Calculated properties

When the nitrogen-on-oxygen substitutional defect in InGaZnO₄ (amorphous, 270 K/ps cooling) (at an O site originally bonded to Zn at 2.00 Å, Zn at 2.00 Å, In at 2.09 Å, Ga at 2.26 Å) is calculated with DD-PBE0 (remark: a learned potential made the glass; not checked against measurements, and a related check on crystals missed; a single hole may be bound too weakly; one site in one model; includes a lasting rearrangement of the glass), the effective electron–electron correlation energy U is 0.00 eV.
We ran TASK on a C vacancy near the interface of SiO2 on the polar faces of 4H-SiC (5.8 Å into the 4H-SiC from interface 2, the C face, (000-1), of 4H-SiC against SiO2, at a site bonded to 4 Si) (remark: one site in one model; the same calculation in HSE06 missed its lab check) and found that its Hubbard U of the defect level, U_eff, with q = +1 as the middle charge state is 0.13 eV, its Hubbard U of the defect level, U_eff, with q = 0 as the middle charge state is 0.94 eV and its Hubbard U of the defect level, U_eff, with q = -1 as the middle charge state is -0.11 eV.